DFT results

reaction NiCp(NO)* → Ni(Cp)* + NO* on Al/Ni-terminated NiAl(110) precovered with 6.4 CH3 per nm², 0.94 nm² of surface per periodic cell; rev-vdW-DF2 (remark: this method missed its lab check on clean surfaces' barriers; the saddle has no imaginary mode on a rigid slab); Ea from the adsorbed reactant: 0.79 eV; energy of the activated complex relative to the reactant in the gas phase: -0.85 eV; difference in gas-referenced transition-state energy between the covered and clean surfaces (covered − clean): 0.66 eV
hexagonal TaN (tantalum nitride) (space group No. 189), Ni substitutional on N; r²SCAN (remark: not checked against measurements; may not be converged with the cell's size); dissolution energy of Ni with bulk Ni and N2 as reference states: 6.50 eV
ZrO2(-111) (monoclinic, hydroxylated, bridging OH at 4.5 nm⁻²), surface Zr atom (bonded to 6 O; 1.3 Å below the adsorbate-free surface's top heavy atom) beside the adsorbed product of the step O-H* + (O)2Zr(C5H5)(NMe2)* → (O)3Zr(C5H5)* + HNMe2 (earlier: ZrCp(NMe2)3 binds at O-H and loses NMe2 as HNMe2, then the grafted group loses NMe2 as HNMe2 to another O-H), surface coverage 0.75 nm⁻²; PBEsol ΔSCF on r2SCAN+rVV10 geometries (remark: its lab check passed, but had no case like this; its calibration, in a metal, may not carry over; the product may have lower forms; less sure for a transition metal in a compound); Zr 3d5/2 binding energy (referenced to the vacuum level of the adsorbate-free surface, calibrated to one measured line): 185.73 eV
wurtzite GaN (space group No. 186), complex of a Ga-site vacancy and a Zn substitutional on Ga, net spin moment: 3 μB for charge -1, 2 μB for charge -2; HSE (remark: the spin is unsure; the pair isn't bound at some charges; the carrier moves to other atoms on the way, and a lower barrier may exist; such barriers missed their lab check, and real ones can be far lower); classical barrier to hole trapping by the defect in charge state -2, from configuration-coordinate curves: 1.73 eV; Marcus barrier for hole capture in charge state -2: 0.66 eV
α-SnO, complex of H in an interstitial position and a F substitutional on O, charge 0, C2 but nearly C2v symmetry, local vibrational mode: the 2nd highest of 3; r²SCAN; H→D isotope shift of the defect's harmonic vibrational frequency: -219.8 cm-1; harmonic H/D frequency ratio with the defect's H replaced by D: 1.376
Si2CN4 (space group Aea2), interstitial Mn; DD-RSH-CAM (remark: a lower state may be missing; less sure for a partly filled d or f shell; this method missed its lab check); (1-/2-) thermodynamic transition level above the valence band edge: 5.94 eV; (1-/2-) thermodynamic transition level below the conduction band edge: 1.51 eV
amorphous ternary oxide containing indium and gallium in a mole ratio of 1 to 5, Ga atom (bonded to 4 O at 1.85 to 1.91 Å), quenched, defect-free, sample ID 5; r2SCAN with semicore states (remark: such values missed their lab check; a learned potential made the glass); C_Q (e²qQ/h) of ⁷¹Ga: 20.8 MHz
adsorbed Co monomer on a pseudomorphic Zn double layer on Cu(111); RPBE (remark: the same calculation in r2SCAN+rVV10 missed its lab check on metal adatoms; the added element's arrangement is assumed); atomic adsorption energy with respect to the isolated atom (negative means binding): -2.004 eV
α-cristobalite SiO2(101) with 4.9 F per nm², then modified (added HF: 0.6 per nm²), recoil ejection of H from the surface, kick along the outward normal to the H atom, which has 1 H-O bond to the surface and is outermost, 1.63 nm² cell at 0 K; r2SCAN molecular dynamics (remark: not checked against measurements); est. post-escape outward K.E. of H (recoil energy 6.58 eV): 0.22 eV; est. post-escape outward K.E. of H (recoil energy 8.097 eV): 1.96 eV
fivefold site on the (01-12) surface of GaF3, ligand transfer F* + Hhfac → hfac* + HF, which hands hfac to a top Ga atom (originally bonded to 5 F), simulation cell with a 2.01 nm² cross-section parallel to the surface; r2SCAN+rVV10 (remark: not checked against measurements); E_ads of the reactant prior to reaction (more negative = stronger binding): -1.72 eV; overall reaction energy, separated reactants to separated products: -1.08 eV; reaction energy before product desorption, relative to the separated reactants: -1.25 eV; desorption energy of the volatile product: 0.17 eV
HfZrO4 (hafnium zirconium oxide) (space group No. 7), Y substitutional on Hf, polar orthorhombic phase, Hf and Zr in alternate (001) planes, charge 0, spin 1/2, about C1 symmetry, nucleus: Y with 7 O at 2.15 to 2.43 Å, part of the defect, 4.66 Å from the atom with the most spin; HSE (remark: a lower, rearranged state exists; the defect's images may have set the spin's place); local spin population from Voronoi analysis: 0.004 electrons; integrated p spin density inside the atomic PAW sphere: 0.005 electrons; Nd↑ − Nd↓ in the atom's PAW sphere: 0.001 electrons; atomic f spin population ρf (PAW sphere): 0.002 electrons
reaction Ru(CH2CHCHCH2)(PhEt)* → Ru(PhEt)* + CH2CHCHCH2* on Ru(10-15) precovered with 1.2 PhEt per nm², 1.69 nm² cell, PhEt: ethylbenzene; optB88-vdW//rev-vdW-DF2 (remark: the same calculation in rev-vdW-DF2 missed its lab check on clean surfaces' barriers; an adsorbate's ring lies on the surface, and has nearly left its metal; the barrier may be too high, as the path starts above the reactants' lowest state; the saddle has no imaginary mode on a rigid slab); Ea from the adsorbed reactant: 0.64 eV